First-principles data

Compound; Case; Method; Shortest Ge–H distance between the molecule and the surface (Ge in the molecule, H in the surface) [Å]
H-passivated Ge(100)-2×1 with each dimer atom bonded to one H; GeH4 adsorbed, 1.28 nm² surface unit cell; r2SCAN+rVV10; 3.06